Computed values

* amorphous InGaZnO4 (cooled at 270 K/ps), In atom (bonded to 5 O; 3.35 Å from the defect) (the higher in coupling of 2 such) at an O vacancy holding one H (charge +1; as H on metal; the missing O was bonded to 1 In and 3 Zn; nearest metals Zn at 1.9 Å, Zn at 2.3 Å, In at 2.6 Å, Zn at 2.9 Å and Ga at 3.2 Å): HSE06 on r2SCAN geometries (remark: such values missed their lab check, which had only other elements; a learned potential made the glass; includes a lasting rearrangement of the glass) ¹¹⁵In C_Q 310 MHz